- methyl-terminated OSG (SiCOH) with Me/Si ≈ 0.33 (Si30C10O55H30 cell), one N2 molecule, most favorable site in one cell, center to nearest glass atom 3.24 Å before insertion, shortest contact after insertion 2.99 Å for N–H, no thermal motion: r²SCAN+rVV10 (remark: the glass is a bond-switching model) overall charge on the molecule by Bader partitioning 0.00 e, bond length r of the molecule 1.112 Å, Δr_max of the host atoms 0.07 Å, deformation energy of the glass 0.00 eV